DFT results

compound & symmetry & case & functional & remark & relative formation energy of Cl (most stable site = 0) under extreme Ti-rich conditions, at which a native defect forms at no energy cost [eV] & relative formation energy of Cl (most stable site = 0) under extreme Si-rich conditions, at which a native defect forms at no energy cost [eV] & ΔE$_f$ relative to the most stable Cl site (midpoint chemical potentials) [eV] \\
\hline
titanium disilicide (TiSi$_2$) & Fddd & added Cl atom, on the Si sublattice, displacing the host Si, axes ordered a < b < c & r2SCAN & not checked against measurements; a lower pair with a displaced host atom isn't counted; may not be converged with the cell's size & 3.21 & 1.69 & 2.29 \\